Calculated properties

With HSE, we obtain for C_O in monoclinic ZrO₂ (P2₁/c, monoclinic) (charge +3, spin 1/2, on the O site with 3 Zr at a mean 2.09 Å, about C1 symmetry, nucleus: Zr with 7 O at 2.09 to 2.23 Å, 2.92 Å from the atom with the most spin) an e²qQ/h (⁹¹Zr) of 26.7 MHz, an EFG asymmetry (V_xx − V_yy)/V_zz of 0.53, a Voronoi spin population of the atom of 0.009 electrons, a site-projected net spin of s character (PAW sphere) of 0.002 electrons, a PAW-sphere p spin population of the atom of 0.001 electrons and an atomic d spin population ρ_d (PAW sphere) of 0.005 electrons.